First-principles data

Crystal & Symmetry & Theory & Result \\
\hline
NpLi$_2$Rb$_3$Cl$_9$ & P-3m1 & r2SCAN+rVV10 & energy above the convex hull 19 meV atom⁻¹; cohesive energy (E$_{coh}$) 3.75 eV per atom; density ρ 3.38 g/cm3; energy of formation including the spin-orbit interaction -2.253 eV per atom \\
Nb & P63/mmc & r2SCAN & small-sphere absorption in water over the 400–700 nm range 9.6 μm²/μm³; small-sphere absorption in water over the 700–1350 nm range 2.7 μm²/μm³ \\
P4S6 & P21/m & r2SCAN+rVV10 & band gap pressure coefficient -195 meV/GPa; calculated band gap volume deformation potential 2.38 eV; calculated change in the smallest direct energy gap per unit volumetric strain 2.42 eV; modulus of hydrostatic compression 12.2 GPa \\
Ru$_2$La$_5$ & C2/c & r2SCAN & La 5d PDOS at E$_F$ (states/eV/La atom) 0.91; La 4f PDOS at E$_F$ (states/eV/La atom) 0.080; Ru 4d PDOS at E$_F$ (states/eV/Ru atom) 0.36 \\
In$_4$Au$_2$EuCa & Amm2 & r2SCAN & atomic volume 24.1 A^3/atom \\
TcLi$_2$O$_3$ & C2/c & r2SCAN shifted to the HSE06 gap & RI (λ = 589 nm, ⊥ ab plane) 2.17; refractive index at 589 nm for light polarized along a 2.36; RI at 589 nm (along b) 2.85 \\
In$_2$Hf & Cmcm & r2SCAN & unscreened intraband plasma energy 4.17 eV; smallest principal Drude plasma energy ħω_p 3.75 eV; lowest plasmon excitation energy 12.94 eV; total solar absorptance of an opaque surface 42 %; T$_{lum}$ (film thickness 10 nm) 18 %; energy width ΔE of the hyperbolic window 0.00 eV \\
CrFeZnO$_4$ & Imma & r2SCAN+U & density of states effective mass for electrons 2.7 m_0; CB effective density of states at 300 K 1.1e+20 cm⁻³; spacing of the two lowest conduction bands in the spin channel of the CBM 0.19 eV; energy distance to the bottom of the conduction band of opposite spin 1.47 eV; hole effective mass m$_h$* 2.1 m_0; density-of-states mass m$_d$* for holes 1.3 m_0 \\
HfZrPd & I4mm & r2SCAN & R(450 nm) 55 %; R(550 nm) 60 %; R(633 nm) 62 %; R(650 nm) 62 % \\
Zn$_3$AuPdNiZr$_3$ & P-6 & r2SCAN & ρ × λ (worst axis) 32.6 ×10⁻¹⁶ Ω m² \\
TiZr$_3$Sb$_2$P$_2$ & P3m1 & r2SCAN & D(E$_F$) with spin-orbit interaction 0.28 per eV per atom \\
Sn$_4$CuRh$_2$ & R-3m & r2SCAN & energy width ΔE of the hyperbolic window 0.00 eV; mean ε2 over 800–2500 nm (interband only, no Drude term) 29 \\